Computed values

* gaseous Al(iPr)2, name: diisopropylaluminium: binary-encounter-Bethe (BEB) theory on Hartree-Fock orbitals with an ωB97M-V threshold (remark: this method missed its lab check) maximum total electron-impact ionization cross section 20.1 Å²
* cubic Dy2O3 in Ia-3, no. 206, interstitial K atom: DD-RSH-CAM (remark: a lower state may be missing; the carriers may be the host's own; this method missed its lab check on levels) zero-phonon line for hole capture in charge state 0 5.65 eV, E_rel (h⁺ capture at q = 0) 1.15 eV, average vibrational quantum for hole capture by a center of charge 0 49 meV, S (Huang–Rhys, lower bound) for h⁺ capture at q = 0 23.4, classical barrier for nonradiative hole capture in charge state 0 4.42 eV, luminescence peak if a centre of charge 0 captures a hole radiatively 4.51 eV
* hexagonal MoC in P-6m2, no. 187, La diffusion via vacancies, Mo-site substitutional–vacancy pair, vacancy also on the Mo site: optB86b-vdW on r²SCAN geometries (remark: the same calculation in r2SCAN missed its lab check) activation energy for diffusion with a frozen-in vacancy concentration 1.66 eV
* Ag atom inserted into amorphous Ru50Zr50, atom relaxed after insertion at the largest voids, unweighted mean over sites: RPBE on r²SCAN geometries (remark: the same calculation in r2SCAN missed its lab check; a learned potential made the glass; single hops understate the barrier to diffusion) energy barrier of the most facile single hop 1.03 eV
* TiO2 (anatase, 16 f.u.) with Ti partially replaced by 1 La and 1 V, space group P1, fully optimized lattice, most stable atomic arrangement found: r²SCAN+rVV10 (remark: not checked against measurements) effective coordination number (ECoN) of V 4.4, maximum displacement of vanadium atoms from their ideal sites 0.48 angstrom, average distance from La to its bonded neighbors 2.311 angstrom, minimum bond length around La 2.219 angstrom, effective coordination number (ECoN) of La 5.7, maximum displacement of lanthanum atoms from their ideal sites 0.27 angstrom
* an O vacancy in amorphous In-Ga-Mg oxide (In:Ga:Mg = 1:1:1), mean over sites: HSE06 (relaxed in HSE06) (remark: a learned potential made the glass; not checked against measurements) lowest single-hop barrier, charge +2, vacancy moving 0.63 eV
* the third transition state in the aqueous cleavage of the Si-N bond of Si(OH)3-N(CH3)SiH3 (a cluster model of SiCN) by water (helped by H3PO4), 3 further explicit waters, etchant at 1 mol/L, associative path; at this point: Si-N breaks: B3LYP-D4/C-PCM Si–N(leaving group) distance 2.405 angstrom, magnitude of the imaginary wavenumber 175 cm⁻¹
* gas-phase silylation Pt(CH3)2(cod) + Si2Cl6 → Pt(SiCl3)(CH3)(cod) + SiCl3CH3, cod: 1,5-cyclooctadiene: PBE0-D3(BJ)//ωB97X-D3(BJ) (remark: not checked against measurements) molar reaction enthalpy ΔrH at T = 298 K -147.5 kJ mol⁻¹
* wurtzite ZnO, clean (10-10) surface, ordered monolayer of the carboxylic acid C13H23F3O2 (R-COOH → RCOO* + H*, R = 12,12,12-trifluorododecyl, H* on a surface anion), 3.98 molecules/nm², 2 per cell: BEEF-vdW on rev-vdW-DF2 geometries (remark: not checked against measurements) SAM formation energy per molecule vs the unfunctionalized surface and gas-phase precursor (negative if exothermic) -2.67 eV
* Ce-doped CaTiO3 perovskite (1 Ce replacing Ti per 8 f.u.), at zero stress, P1 phase, pseudocubic a ≤ b ≤ c: PBEsol on r²SCAN+rVV10 geometries (remark: this method missed its lab check) electronic contribution to the permittivity along a 5.82, high-frequency dielectric constant along b 5.77, optical dielectric constant along the c axis 5.73
* van der Waals heterostructure of monolayer PtSe2 on polar monolayer Al2Se3 (α-In2Se3 structure), 1×1 on 1×1 supercell, polar layer strained to match, polarization pointing away from PtSe2, which sits on the sixfold-coordinated side: rev-vdW-DF2 (remark: not checked against measurements) vacuum-to-vacuum electrostatic potential step (top minus bottom) -1.950 V
* SiH3N(CH3)2* → N(CH3)2* + SiH3* on tetragonal MoSi2(112) (Si-terminated) with 1.8 C6H6/nm² preadsorbed, simulation cell of 1.65 nm² in the surface plane: RPBE//rev-vdW-DF2 (remark: an adsorbed state may be short-lived; the barrier may be too high, as the path starts above the reactants' lowest state; the surface itself rearranges; the reactant is unbound in this method, so this means little) reaction barrier measured from the adsorbed reactant 1.17 eV
* CH3 on the CH2CHCH2-modified NiSi2(111) slab (silicon termination, initial CH2CHCH2 surface density 5.2 per nm²), simulation cell of 1.15 nm² in the surface plane: optB88-vdW//rev-vdW-DF2 (remark: the same calculation in rev-vdW-DF2 missed its lab check on clean surfaces; the surface itself rearranges; the layer has a lower arrangement that the search missed; the search may have missed a lower arrangement of the layer) adsorption energy (negative values indicate binding) -2.28 eV, E_ads − E_ads(clean surface), positive if weaker 0.40 eV
* clean InP(111)A-2×2, reaction H2O(g) → OH* + H* (dissociative adsorption; OH goes to the In atom and H to the P atom) at two bonded surface atoms (bare In and bare P), 1.80 nm² cell: transition-state theory on ωB97M-V//r²SCAN+rVV10 (remark: r2SCAN+rVV10 missed its lab check on barriers) base-10 logarithm of the per-site rate (s⁻¹, per free site) of barrier crossing from the gas at 1 Torr and 400 °C -2.5, base-10 logarithm of the per-site rate (s⁻¹, per free site) of barrier crossing from the gas at 1 Torr and 550 °C -1.5, base-10 logarithm of the per-site rate (s⁻¹, per free site) of barrier crossing from the gas at 1 Torr and 700 °C -0.8, log₁₀ of the first-order rate constant for reaction from the adsorbed state, in s⁻¹, at 400 °C 3.5, log₁₀ of the first-order rate constant for reaction from the adsorbed state, in s⁻¹, at 550 °C 5.1, log₁₀ of the first-order rate constant for reaction from the adsorbed state, in s⁻¹, at 700 °C 6.2
* monoclinic ZrO2 in P21/c, vacancy on O's site, threefold O site, neutral, averaged over directions: r²SCAN + T-matrix and Boltzmann transport (remark: this method missed its lab check; the change in the bonds probably reaches beyond the atoms calculated; the host's anharmonic force constants fit less well than usual; a lower structure may have been missed; this charge state may not be the stable one) threshold defect concentration (10% decrease in lattice thermal conductivity κ_lat, 300 K) 9.3e+19 cm⁻³
* tetragonal Al3Ti in I4/mmm, no. 139, K substituting for Ti, rich limits from the elemental reference phases or the onset of spontaneous vacancy formation, neglecting secondary compound phases: optB86b-vdW on r²SCAN geometries (remark: not checked against measurements) solution energy of K under Ti-rich conditions, relative to bulk K 4.83 eV, solution energy of K under Al-rich conditions, relative to bulk K 3.21 eV